Calculated properties

PBEsol gives Si: silicon with 1 C added and 3 Si removed, in charge state −2, structure 71d514 a total energy change from the initial state of 0.12 eV.
PBEsol predicts that InP: the InP(110) surface with 2 O, 1 Si and 2 H added, structure 4fdb9b has a total energy change from the initial state of -0.62 eV.
PBEsol predicts that ZrO2: monoclinic ZrO2 with 2 Cl and 1 F added, and 2 O removed, in charge state +1, structure 95081c has a total energy change from the initial state of -0.61 eV.
r2SCAN meta-GGA gives SiO2: α-quartz with 1 N and 3 O added, in charge state −1, structure bf0919 a total energy change from the initial state of -2.03 eV.
r2SCAN meta-GGA predicts that GaN + 1 C − 2 N (charge −1, config. 50469e) has a total energy change from the initial state of 0.13 eV.
r2SCAN meta-GGA gives AlN: AlN with 1 C, 1 Si and 2 H added, and 1 Al and 1 N removed, structure 51c46e a total energy change from the initial state of -0.02 eV.
PBEsol predicts that BN: monolayer hexagonal BN with 2 C and 2 O added, structure 59882c has a total energy change from the initial state of 1.82 eV.
r2SCAN meta-GGA gives HfO2: monoclinic HfO2 with 1 N and 1 O added, in charge state −1, structure a0283b a total energy change from the initial state of -2.48 eV.